{"compound": "Fe2GeAs", "space_group": "P21/c", "method": "r2SCAN", "bulk modulus B0 [GPa]": 118}
{"compound": "Mn7CrSi16O40", "space_group": "P1", "method": "r²SCAN+U", "bulk modulus B0 [GPa]": 141}